First-principles data

## Si(100)-(2×1), with one H on each dimer atom, etch step (*Ge)2(*SiH)SiH + F2(g) → (*Ge)(*SiH)SiHF + *GeF (F2 breaking the Si-Ge back bond; Ge in place of two of the site's Si neighbours), 1.18 nm² cell
rev-vdW-DF2//r2SCAN+rVV10 results
remark: not checked against measurements
reaction energy from the separated reactants to the product: -5.98 eV

## (310) tantalum surface (No. 229), stepped surface with (110) terraces, unreconstructed
DFT-PBEsol results
remark: not checked against measurements
surface energy γ: 2.80 J/m2
lab value: Ta (Im-3m): mean surface energy 2.5 J/m² (solid at melting point)